GGA-PBE gives Nb9Fe2Ni2Si in I4/mcm a magnetic moment per atom of 0.16 μB/atom.
r²SCAN gives KH2PO3Te in Cm (remark: doubtful: it includes the strain energy of another functional's geometry) an enthalpy of formation of -1.44 eV per atom.
MACE-MPA-0 (machine-learned potential) gives Pt4Ni4Ge3V5 in Pm an arithmetic mean of the Voigt and Reuss shear moduli of 44.61 GPa, a Young's modulus (Voigt–Reuss–Hill average) of 122.8 GPa, a Poisson's ratio νH in the Hill approximation of 0.376, a longitudinal sound velocity vl (polycrystalline) of 4.448 km/s, a transverse wave speed cT in a polycrystalline solid of 1.981 km/s and a Debye characteristic temperature from elastic data of 278.9 K.
r²SCAN predicts that ThCN in C2/m has a calculated min. direct gap of 2.169 eV.
PET-OMAD-S (machine-learned potential) predicts that ordered Hf0.5Ti0.5N in Pmmn (+0.75% biaxial strain in the (001) plane) has a strain energy per atom of 1.966 meV atom⁻¹ and an average of the two in-plane principal stresses (tension taken as positive) of 3.986 GPa.
GGA-PBE predicts that Cs2PbSnCl6 in P4/m (-1% uniaxial strain along [110]) has a volume of 36.0 Å³/atom.
PET-OMat-S (machine-learned potential) predicts that In7P6As in R3m has an enthalpy of formation of -0.23 eV per atom.
DFT-LDA gives AgCu in P4/mmm (+1.5% uniaxial strain along [001]) an average DOS within approximately ±0.2 eV of the Fermi level of 0.268 states/eV per atom and a mean Fermi velocity ⟨vF⟩ of 10.35 10⁵ m/s.
GGA-PBEsol gives Cr6BSnSi in P-6 a ρ of 7.329 g/cm3, an average nearest-neighbour interatomic distance of 2.275 Å, a cell length a of 6.448 Å, a c-axis length of 2.955 Å and a mean radius of the first coordination shell around the chromium site of 2.524 Å.
EAM (force field) gives L10 PdNi in P4/mmm a volume of 13.1 Å³/atom.
MACE-MPA-0 (machine-learned potential) predicts that iron(III) antimonate (FeSbO4) in Cmmm (+2.4% uniaxial strain along [010]) has a highest Γ-point phonon frequency of the simulation cell of 639.4 cm^-1, a strain energy per atom of 3.985 meV atom⁻¹ and a uniaxial stress (tension positive) of 4.473 GPa.
PBE+U gives Mg2ZrSiO6 in R3 a conduction-band effective mass of 0.96 m0.